{"formula": "α-cristobalite SiO2(101) slab with single (Q3) silanols at a coverage of 4.9 nm⁻²", "case": "Hf atom (bonded to 4 Cl, and to 2 O of the surface) of intact adsorbed HfCl4, surface coverage 0.61 nm⁻²", "xc": "HSE06 ΔSCF on r2SCAN+rVV10 geometries", "remark": "its lab check passed, but had no case like this; its calibration, in a metal, may not carry over; less sure for a transition metal in a compound", "core-level Hf 4f7/2 binding energy (from the vacuum level of the adsorbate-free surface, calibrated to one measured line) [eV]": 23.49}